Calculated properties

According to r2SCAN ΔSCF on r2SCAN+rVV10 geometries, an N atom (in a molecule with no bond to the surface; bonded to 2 C; accepting an H bond from O) of intact adsorbed 1,2,4-triazole on α-cristobalite SiO2(101) with 4.9 Q³ silanols/nm² (surface coverage 0.61 nm⁻²) (remark: not checked against measurements) has a core-level N 1s binding-energy shift (relative to N bonded to 2 C in gaseous triazole) of 0.45 eV, an initial-state part of the N 1s shift (relative to N bonded to 2 C in gaseous triazole) of 1.36 eV and a final-state (screening) part of the N 1s shift (relative to N bonded to 2 C in gaseous triazole) of -0.91 eV.